Simulation summary

Compound	Symmetry	Case	Theory	Remark	Result
Cs2TeBr3Cl3	Cm, no. 8	-	HSE12	doubtful	effective mass of electrons 0.57 m_e
Ti3VC2	R-3m	on the lattice of Ti3TaC2	r²SCAN	-	ρ(300 K) 57.0 μΩ-cm